DFT results

HSE12s run on SrAuH3 (R3m) finished: volume = 15 Å³/atom
HSE06 run on YHfNbO6 (P-31c) finished: theoretical band gap = 5.2 eV
r2SCAN+rVV10 run on InGa2AlSb4 (P-42m) finished: volume = 30 Å³/atom
r2SCAN+SOC run on BaCaMo4O8 (Amm2), +2.4% uniaxial strain along [001] finished: volume = 12 Å³/atom